First-principles data

formula	symmetry	case	theory	remark	result
WCo4Al(10-10) slab	P-3m1, trigonal	film thickness 4.0 Å	HISS	-	density of states within about 0.2 eV of the Fermi energy 0.275 states/eV per atom; spin polarization near the Fermi level 27.35 %; largest local magnetic moment (spin contribution) 2.183 Bohr magnetons
Ca4Ir	Pm-3m, cubic	neutral iridium vacancy, supercell of 40 atoms, under calcium-rich conditions	DFT (PBEsol)	doubtful	defect formation energy -0.5 eV
Au5Sn	R32	Co substituting for Sn, 1 in 4	DFT (PBEsol)	doubtful	density of states within about 0.4 eV of the Fermi energy 0.469 states/eV per atom
In2Al2AsSb3(010) slab	P1, triclinic	film thickness 8.8 Å	HSE06 hybrid DFT	-	CBM depth below vacuum 3.8 eV
RbFeS2O8	P-3	neutral S interstitial, 36-atom cell	HSE06 hybrid DFT	not the ground state	maximum host-atom displacement 1.306 angstrom
ilmenite-type zinc metagermanate	-	silicon-on-zinc substitution, 1-in-8 replacement	DD-RSH-CAM	-	calculated largest spacing between adjacent energy levels near the Fermi level 3.762 eV; calculated HOMO-LUMO energy gap ΔEHL 2.373 eV
A15 V3Co	-	-	DFT-LDA	-	density of states within about 0.4 eV of the Fermi energy 1.054 states/eV per atom
WAlO4	Cmmm, orthorhombic	scandium-on-tungsten substitution, 1-in-4 replacement	DFT-LDA	doubtful: the average over energy may be far from the value at the Fermi level itself, and can even change the other way	density of states within about 0.4 eV of the Fermi energy 0.126 states/eV per atom
Pd8Cu2In	C2/m, monoclinic	-	HSE06 hybrid DFT	-	density of states within about 0.4 eV of the Fermi energy 0.495 states/eV per atom
MnRuFeAl	R3m, rhombohedral	neutral iron vacancy, 32 atoms/cell	DFT (PBEsol)	doubtful: the average over energy may be far from the value at the Fermi level itself, and can even change the other way	density of states within about 0.4 eV of the Fermi energy 0.769 states/eV per atom
HfGe2BiO8	-	thin (100)-oriented layer, thickness ≈ 10 Å, S substituted for the outermost O	r2SCAN meta-GGA	-	calculated band gap Eg 0.0 eV
Ga2S2Te	-	2D sheet	DFT (PBEsol)	-	electron work function 5.4 eV